Ba<sub>2</sub>FN<sub>2</sub> (C2/c, No. 15) was studied in r²SCAN, where its average distance between F and its 6 nearest neighbours equals 2.942 Å.
ClFH<sub>4</sub>K<sub>6</sub> (C2/m, No. 12) was studied in HSE06, where its average distance between F and its 6 nearest neighbours equals 2.814 Å and its average distance between Cl and its 6 nearest neighbours equals 3.024 Å.